Calculated properties

Crystal, Space group, Theory, Remark, Result
Ba3Al2TiO8, Cm, DFT-PBE, doubtful, electron effective mass m* 3.81 m_0
Ge, P6_3/mmc, DFT-PBE, -, minimum optical phonon frequency ω_min at the Γ point (imaginary modes negative) -40.28 1/cm